Simulation summary

B2GP-PLYP-D3(BJ)//ωB97X-D3(BJ) predicts that the gas-phase dissociative ionization e⁻ + Si(NMe2)(OMe)2 → Si(OMe)2 + NMe2⁺ + 2 e⁻ (remark: not checked against measurements; a ground state's spin is unsure; the ion is taken intact, though it has a lower isomer) has a thermodynamic threshold energy at 0 K of 10.77 eV.
r2SCAN-D4//ωB97X-D3(BJ) gives the gas-phase dissociative ionization e⁻ + SiMe(OH)3 → SiMe(OH)2 + OH⁺ + 2 e⁻ (remark: not checked against measurements) a thermodynamic threshold energy at 0 K of 18.56 eV.